1. Ru(0001), with a quarter layer of O in hcp hollows (2×2), band of the C-H stretch of CH3 bonded to N (the 3rd highest in wavenumber of 3 such; one mode per cell) at the reacting site after the step Ti(NMe2)4 → Ti(NMe2)3* + NMe2*, 1.0 nm² cell: rev-vdW-DF2 (remark: the product may have lower forms) average interatomic distance in the bonds that stretch 1.137 Å
2. (101) surface of α-cristobalite SiO2 with 4.9 Q³ silanols/nm², band of the antisymmetric C-H stretch of CH3 bonded to N (mixed with the symmetric C-H stretch of CH3 bonded to C; 2 modes per cell) at the reacting site before the step O-Hf(NEtMe)(OH)2* + H2O → O-Hf(OH)3* + HNEtMe (earlier: Hf(NEtMe)4 binds at O-H and loses NEtMe as HNEtMe, then H2O replaces the grafted group's NEtMe with OH, releasing HNEtMe (twice)), lateral cell size 1.6 nm²: r²SCAN+rVV10 average interatomic distance in the bonds that stretch 1.098 Å, bond-parallel Cartesian force constant k_∥ between the two bonded atoms 28.4 eV/Å², participation of the named motion in the band 78 %
3. β-Si3N4(0001) with surface densities of 6.0 nm⁻² for NH2 and 6.0 nm⁻² for NH, band of the C-C stretch of CH3 bonded to C (mixed with the antisymmetric Si-N stretch of NH bonded to two Si; the higher in wavenumber of 2 such; one mode per cell) at the reacting site after the step Ru(dmbd)(CO)3 → Ru(dmbd)(CO)2* + CO (dmbd = 2,3-dimethylbutadiene), lateral cell size 1.5 nm²: r²SCAN+rVV10 (remark: the product may have lower forms) average interatomic distance in the bonds that stretch 1.499 Å, bond-parallel Cartesian force constant k_∥ between the two bonded atoms 20.5 eV/Å², participation of the named motion in the band 25 %
4. AlN(10-10), with one NH2 on each top Al and one H on each top N, band of the N-H stretch of weakly hydrogen-bonded NH bonded to Al and Hf (one mode per cell) at the reacting site after the step N-H* + Hf(NMe2)4 → N-Hf(NMe2)3* + HNMe2, 0.9 nm² cell: r²SCAN+rVV10 (remark: the product may have lower forms) average interatomic distance in the bonds that stretch 1.024 Å, HB length (H...N) 2.54 Å
5. hydroxylated m-HfO2(-111) (2.3 terminal OH and 2.3 μ-OH per nm²), band of the O-H stretch of hydrogen-bonded OH bonded to two Hf (2 modes per cell) at the reacting site before the step O-H* + SiH3(NSi2H6) → O-SiH3* + disilazane, lateral cell size 1.3 nm²: rev-vdW-DF2 average interatomic distance in the bonds that stretch 1.012 Å
6. clean Ir(111), band of the C-C stretch of CH2 bonded to C and Ir (one mode per cell) at the reacting site after the step Ru(EtCp)2 → C14H17Ru* + H* (Ru(EtCp)2 dissociates at a C-H bond of an ethyl's CH3), lateral cell size 1.0 nm²: rev-vdW-DF2 (remark: the product may have lower forms) average interatomic distance in the bonds that stretch 1.532 Å
7. a-InGaZnO4 with 6.9 surface OH sites per nm², band of the In-O stretch of OH bonded to Ga and In (mixed with the skeletal bend at OH bonded to Ga and In; skeletal bend at Mo bonded to Cl and four O; one mode per cell) at the reacting site before the step O-H* + O-MoO2Cl* → (O)2MoO2* + HCl (earlier: MoO2Cl2 binds at O-H and loses Cl as HCl), lateral cell size 1.2 nm²: PBEsol (remark: one small patch, and a learned potential made the glass) average interatomic distance in the bonds that stretch 2.173 Å
8. hydroxylated α-Al2O3(0001), with 15.3 bridging OH per nm², band of the symmetric Hf-O stretch of O bonded to C and Hf (mixed with the motion of the slab's own bonds; one mode per cell) at the reacting site after the step O-H* + Hf(OMe)4 → O-Hf(OMe)3* + MeOH, 1.4 nm² cell: rev-vdW-DF2 (remark: the product may have lower forms) average interatomic distance in the bonds that stretch 2.019 Å